## α-cristobalite SiO2(101) with 4.9 single silanols per nm², N atom (in C4H12NO3Si; bonded to 2 C and Si; accepting an H bond from O) of the adsorbed product of the step O-SiMe2(NMe2)* + O3 → O-SiMe(NMe2)(CH2-OOOH)* (earlier: SiMe2(NMe2)2 binds at O-H and loses NMe2 as HNMe2), coverage 0.61 per nm²
PBEsol ΔSCF on r2SCAN+rVV10 geometries results
remark: not checked against measurements; the product may have lower forms
ΔBE(N 1s) relative to N bonded to 2 C and 1 Si in Me2Si(NMe2)2(g): 0.84 eV

## reaction of adsorbed MoH with adsorbed H to give adsorbed Mo and adsorbed H$_2$ on the Si-terminated (110) surface of Mo$_5$Si$_3$
harmonic transition-state theory on rev-vdW-DF2 results
remark: this method missed its lab check on barriers; only an estimate, as no saddle converged
common logarithm of the rate constant of the forward reaction in s⁻¹ per site, at 200 °C and unit coverages: 2.9
common logarithm of the rate constant of the forward reaction in s⁻¹ per site, at 300 °C and unit coverages: 4.8
common logarithm of the rate constant of the forward reaction in s⁻¹ per site, at 400 °C and unit coverages: 6.1
log10 of the backward rate constant in site⁻¹ s⁻¹ at 300 °C and unit coverages: 10.7

## melt-quenched amorphous InGaZnO$_4$ (quench rate 3 K/ps), O atom (bonded to 2 In and 1 Zn; 3.81 Å from the defect) at interstitial H (charge +1; as a hydroxyl; nearest metals Zn at 2.6 Å, Ga at 2.6 Å, Zn at 2.7 Å, In at 2.8 Å and In at 3.2 Å)
DFT (r2SCAN) results
remark: not checked against measurements; a learned potential made the glass; includes a lasting rearrangement of the glass; without the cell's charged background, about 0.2 eV higher per unit of positive charge; with the core hole its sign may differ
initial-state O 1s core-level binding energy shift relative to the O average in the defect-free film: -0.42 eV
initial-state O 1s core-level shift (CLS) from the same atom's binding energy in the pristine structure: -0.01 eV

## decomposition of adsorbed Ru(tmm)(CO)$_2$ to adsorbed Ru(CO)$_2$ and adsorbed trimethylenemethane on Ru(0001), tmm: trimethylenemethane
r2SCAN+rVV10//rev-vdW-DF2 results
remark: the same calculation in rev-vdW-DF2 missed its lab check; the saddle has no imaginary mode on a rigid slab
energy barrier for the surface reaction from the adsorbed initial state: 0.51 eV

## H-covered Si(100)-p(2×1) with all dimers doubly occupied (one H per dimer Si), C atom (in C4F5; bonded to 2 F and C; 2.6 Å above the adsorbate-free surface's top heavy atom) of reacted hexafluorobutadiene (split into C4F5 (on Si) and F (on Si)), coverage 0.85 per nm²
PBEsol ΔSCF on r2SCAN+rVV10 geometries results
remark: its lab check passed, but had no case like this; other products may be lower; less sure, as electrons probably drifted into a level that the hole pulls down
E$_B$(C 1s) (adsorbate-free surface E$_{vac}$ = 0, calibrated to one experimental line): 293.58 eV

## Br⁻ + C$_2$F$_3$⁺ ion-pair channel of gas-phase C$_2$F$_3$Br under electron impact, parent molecule: bromotrifluoroethylene
ωB97M-V//ωB97X-D3(BJ) results
remark: not checked against measurements; a ground state's spin is unsure
thermochemical threshold E$_{th}$(0 K): 10.12 eV

## a free-standing (10-10) film of 6 cation layers cut from wurtzite (P63mc) GaN, 2×1 cell, with 2 H2O taken up on each face per 33 Å² cell
LDA on r2SCAN+rVV10 geometries results
remark: the same calculation in r2SCAN+rVV10 missed its lab check
surface energy per unit area (mean of both faces, relative to the crystal and free H2O at 0 K): -0.66 J/m²
integral adsorption energy per H$_2$O, starting from the uncovered film (negative for exothermic uptake): -2.656 eV

## gaseous NbCl2⁻, triplet, anion of: niobium dichloride
r2SCAN-D4//ωB97X-D3(BJ) results
remark: a ground state's spin is unsure
electronic energy difference E(quintet) − E(triplet): -0.48 eV

## bare W(110), reaction [C4H11O3Si]H* + HfCl4 → [C4H11O3Si]HfCl3* + HCl at a full inhibitor layer of butyltrihydroxysilane (bound by Si(nBu)(OH)3 → SiC4H11O3* + ½ H2; 5.4 per nm²), 1.48 nm² cell
r2SCAN+rVV10 results
remark: not checked against measurements; from a constrained structure, not a true saddle
E$_{TS}$ relative to the separated reactants: 1.59 eV
activation energy from the adsorbed state: 1.97 eV

## surface reaction AlH(CH$_3$)$_2$Cl* + ScCl$_2$* ⟶ AlH(CH$_3$)Cl* + Sc(CH$_3$)Cl$_2$* on the Al/Sc-terminated Al$_3$Sc(111) slab
rev-vdW-DF2 results
remark: the saddle is only one stage's, and another may be higher; the barrier may be too low, as DFT didn't follow the whole path; DFT didn't follow the whole path
r(Al···C) of the scissile bond in the transition structure: 2.91 angstrom
r(C···Sc) of the newly forming bond in the transition structure: 2.32 angstrom
TS imaginary mode frequency with a frozen slab (absolute value): 70 cm^-1
q$_{Bader}$(ads) at the TS: -1.01 e
ΔZPE‡ (forward): -0.01 eV

## non-crystalline In$_2$O$_3$, In atom (bonded to 5 O and 1 H; to 6 O without the defect; 2.14 Å from the defect) at an O vacancy holding one H (charge +1; as H on metal; the missing O was bonded to 3 In; nearest metals In at 1.9 Å, In at 2.3 Å, In at 2.4 Å, In at 3.4 Å and In at 4.0 Å)
LAK on r2SCAN geometries results
remark: such values missed their lab check, which had only other elements; a learned potential made the glass
C_Q(¹¹⁵In): -333 MHz

## zircon (ZrSiO$_4$), Zr monovacancy, charge -3, spin 1/2, about Cs symmetry, nucleus: Zr with 8 O at 2.10 to 2.31 Å, 4.22 Å from the atom with the most spin
r2SCAN on HSE06 geometries results
remark: this charge is never the stable one; the state is in doubt; the isotropic part lacks core polarization; in a test radical the isotropic part was over 25% off the all-electron value
b(⁹¹Zr) (axial hf coupling, A∥ = a + 2b): -0.18 MHz